DFT results

Compound	Symmetry	lab value	Functional	Remark	Static relative permittivity
Ga4CaO7	C2/c	-	DFT-PBEsol	-	12.1
6H-ZnS	P63mc	ZnS (phase not stated): static permittivity = 8.37 (298 K, at 10 kHz)	DFT-r2SCAN	-	8.5
CdMgSi2P4	I-4	-	DFT-PBEsol	-	12.2
BiMgBaF	P4/nmm	-	DFT-PBEsol	doubtful	17.4
ordered Al0.25Ga0.75O	C2	-	r²SCAN+D3(BJ)-ATM	-	15.0
Mg5CaP4	P-3m1	-	DFT-PBEsol	-	18.0
LuZrSbO6	P312	-	DFT-PBEsol	-	18.2
Fr2CdTe2	Ibam	-	DFT-PBEsol	-	9.3